amorphous indium zinc oxide with an atomic In:Zn ratio of 1:1, In atom (bonded to 5 O; to 6 O without the defect; 3.79 Å from the defect) at an O vacancy (charge +2; the missing O was bonded to 1 In and 2 Zn; nearest metals Zn at 2.1 Å, Zn at 2.1 Å, In at 2.5 Å, In at 3.4 Å and Zn at 3.5 Å)
functional: r2SCAN
remark: not checked against measurements; a learned potential made the glass; without the cell's charged background, about 0.2 eV higher per unit of positive charge; with the core hole its sign may differ
initial-state In 1s binding-energy shift (relative to its element's mean in the defect-free film): 0.07 eV
initial-state In 1s binding-energy shift (relative to the same atom without the defect): -0.13 eV